At the LDA level, ZnMg$_2$As$_2$P$_4$ (space group P$\bar{4}$2m, No. 111) (remark: doubtful: the cell and its end members may not have kept one structure) shows a mixing energy relative to Mg$_3$As$_2$P$_4$ and Zn$_3$As$_2$P$_4$ in the P$\bar{4}$3m structure of 1.006 meV atom⁻¹.